PtTe (space group R-3m), Ca_Pt center, 7.14% Ca / r2SCAN+rVV10 / density of states N(E) averaged over approximately E_F ± 0.4 eV: 0.504 states/eV per atom
RuRh4Al5(101) slab (space group P4/mmm), 8.7 Å film / optPBE-vdW / calculated bandgap energy: 0.00 eV
Mg3Cd2ZnTe6 (space group P-4m2), Bi substituting for Te (site 2 of 3), 1 in 24 / r2SCAN+rVV10 (remark: doubtful) / net spin magnetic moment per cell: 1 Bohr magnetons / maximum atom-resolved spin moment: 0.323 Bohr magnetons
Ta2AgF12 (space group P-1) / LDA / E_form: -3.09 eV/atom
Cd4ZnSeTe4 (space group R3m), (11-20) surface, 4.5 Å film / r2SCAN / average distance from each atom to its closest neighbor: 2.657 Å / slab thickness d between the centres of the outermost atoms: 2.966 Å / closest atom–atom distance: 2.570 Å
Ti3CN2 (space group P4/nmm), neutral N vacancy (site 2 of 2), 48-atom cell / HSE06 / density of states N(E) averaged over approximately E_F ± 0.4 eV: 0.257 states/eV per atom
Ag2SnSe3 (space group Imm2) / PBEsol / E_form: -0.19 eV/atom
Ti4Ru2NiAl9 (space group P4mm), Hf substituting for Ti (site 4 of 4), 1 in 8 / r2SCAN+rVV10 / density of states N(E) averaged over approximately E_F ± 0.4 eV: 0.614 states/eV per atom
SnSi9 (space group I-4), neutral Sn_i center, 30-atom cell / DD-r2SCANH / calculated energy gap between occupied and unoccupied states: 0.000 eV
tavorite LiFeSO4F (space group P-1), V substituting for S, 1 in 4 / r2SCAN+rVV10 (remark: doubtful: it includes the strain energy of another functional's geometry) / substitution energy E_sub: -3.87 eV
Ti4Fe3RuAl8 (space group P-43m) / AM05 / E_form: -0.44 eV/atom
Fe2CoNi (space group Pmmm) / MACE-MPA-0 (machine-learned potential) / lowest q = 0 optical phonon frequency ν_opt (minus sign if imaginary): 109.7 1/cm